Computed values

With r²SCAN+U, we obtain for Mg6Ni3Fe2O12 (space group P-3m1) a ΔHf of -2.26 eV atom⁻¹.
Calculations on tetragonal LaCu2Si2 (space group I4/mmm) with r2SCAN meta-GGA yield a ΔHf of -0.61 eV atom⁻¹.
Calculations on triclinic Cr2SiBi (space group P-1) with r²SCAN+rVV10 yield a ΔHf of -0.06 eV atom⁻¹.
With r²SCAN+U, we obtain for FeScTaO5 (space group P21) a ΔHf of -3.02 eV atom⁻¹.
Calculations on monoclinic CuCF6 (space group P21) with r²SCAN+rVV10 yield a ΔHf of -1.96 eV atom⁻¹.
Calculations on cubic Mn3Co4Al (space group Im-3m) with r2SCAN meta-GGA yield a ΔHf of -0.23 eV atom⁻¹.
Calculations on tetragonal MnCo2As (space group I-4) with r2SCAN meta-GGA yield a ΔHf of -0.07 eV atom⁻¹.
Calculations on orthorhombic CuNi3O4 (space group Cmmm) with r²SCAN+U yield a ΔHf of -1.09 eV atom⁻¹.
Calculations on hexagonal Ga4Ge3 (space group P63/m) with r2SCAN meta-GGA yield a ΔHf of 0.20 eV atom⁻¹.
With r2SCAN meta-GGA, we obtain for orthorhombic Ti2Mo3Al5 (space group Cmmm) a ΔHf of -0.29 eV atom⁻¹.
With r²SCAN+rVV10, we obtain for AgSc2O2(PO4) (space group P212121) a ΔHf of -2.87 eV atom⁻¹.
Calculations on trigonal Pt2Ga2Te5 (space group P-3m1) (non-spin-polarized) with r²SCAN+rVV10 yield a ΔHf of -0.41 eV atom⁻¹.
With r2SCAN meta-GGA, we obtain for monoclinic ScMg2Si2 (space group P21/c) a ΔHf of -0.36 eV atom⁻¹.
With r²SCAN+rVV10, we obtain for triclinic IrO3F (space group P-1) a ΔHf of -0.86 eV atom⁻¹.
Calculations on rhombohedral Cu2FeAlO4 (space group R-3m) with r²SCAN+U yield a ΔHf of -1.81 eV atom⁻¹.
With r²SCAN+U, we obtain for monoclinic MnFe3F10 (space group P2/c) a ΔHf of -2.65 eV atom⁻¹.